Calculations on Hf$_2$Ti$_2$C [P-3m1, #164] (in the unit cell of Hf$_2$Ti$_2$O) with WC yield an average DOS within approximately ±0.2 eV of the Fermi level of 0.722 states/eV per atom.

Calculations on ε-tantalum nitride [P-62m, #189] (under 2 GPa pressure) with PBEsol (remark: without LO-TO splitting) yield a maximum zone-center phonon frequency (no LO-TO splitting) of 712 cm-1.

Calculations on Na2PtS2 [Immm] with RPA@r²SCAN yield an enthalpy of formation of -1.06 eV/atom.

Calculations on ZrTi2ZnIn2 [I4/mmm] with PBEsol yield an enthalpy of formation of -0.25 eV/atom.